compound & system & functional & remark & computed E_gap (counting any defect levels) [eV] \\
\hline
zinc-blende GaN co-doped with 2.08% Zn on the cation sublattice and 2.08% O on the anion sublattice & zero external stress, random alloy modelled by one Ga47ZnN47O SQS & HSE06 on r2SCAN+rVV10 geometries & this method missed its lab check & 2.96 \\
Gd-doped polar orthorhombic ZrO2 (Pca2₁) with Gd on 6.25% of cation sites and charge-compensating vacancies on 1.56% of O sites & (001) thin film under +1% biaxial strain, one quasirandom Zr30Gd2O63 supercell & LDA & not checked against measurements; 4f levels left out & 3.46 \\